First-principles data

- IrB3 in P-6m2, (11-20) surface plane, 5.8 Å thick film: r2SCAN+D3(BJ)+SOC work function 5.58 eV
- YNi2Al2 in I4/mmm, (100) surface plane, 8.1 Å thick film: r²SCAN mean nearest-neighbor separation 2.453 Å, film thickness measured between the outermost atomic centers 6.467 Å, smallest interatomic separation 2.308 Å
- Cu2CdSiS3Se in Cm: r2SCAN50+SOC calculated largest eigenvalue gap in the neighborhood of the Fermi level 4.967 eV, calculated energy separation between the highest filled and lowest empty states 4.967 eV
- SnSi2 in P2/m, Al-on-Si substitution (AlSi) (site 2 of 4), 1-in-16 replacement: GAM (remark: doubtful: it includes the strain energy of another functional's geometry) substitutional energy 0.85 eV
- BaCu3O4 in Cmmm, Bi-on-Cu substitution (BiCu) (site 1 of 2), 8.33% Bi doping: PBEsol lattice parameter a 5.557 Å, length of lattice vector b 10.99 Å, cell length c 3.941 Å, average of the 4 shortest interatomic distances from the doping site 2.217 Å, volume change per atom 2.307 %
- SrPd2ZnGa in I-4m2, neutral Pd vacancy defect (VPd), 25 atoms per supercell, pure elements as reference: LDA (remark: doubtful: it includes the strain energy of another functional's geometry) energy of formation 1.66 eV
- HfSn2GeO8 in Immm, (010) surface, 10.0 Å film: r²SCAN surface energy γ 1.24 J m⁻²
- RbK2LaBr6 in R3, neutral K interstitial, 40-atom cell: AM05 total magnetic moment per cell 1 μB, maximum site-projected spin moment 0.295 μB
- BaMg2Sb2 in C2/c, neutral O in an interstitial position (O_i), 40 atoms per supercell, pure elements as reference: MACE-MPA-0 (machine-learned potential) energy of formation -2.74 eV
- Cs3GaF6 in R-3, S-on-F substitution (SF), 1-in-24 replacement: HSE06 calculated largest eigenvalue gap in the neighborhood of the Fermi level 3.425 eV, calculated energy separation between the highest filled and lowest empty states 2.053 eV, total magnetic moment per cell 1 μB, maximum site-projected spin moment 0.653 μB
- La3YNi14 in R3m: MACE-MPA-0 (machine-learned potential) G_H 48.90 GPa, Hill-averaged Young's modulus 129.2 GPa, Γ-point frequency of the computational cell's topmost phonon branch 265.3 cm^-1, energy of mixing ΔE_mix (reference states: Y2Ni7 and La2Ni7, both in space group R-3m) 2.402 meV atom⁻¹, ν (Hill average) 0.321, speed of sound (longitudinal, polycrystalline) 4.744 km s⁻¹
- Ba4CoTaO8 in Cmmm, Cs-on-Ba substitution (CsBa) (site 2 of 2), 1-in-12 replacement: PBEsol total magnetic moment per cell 4.997 μB, maximum site-projected spin moment 1.814 μB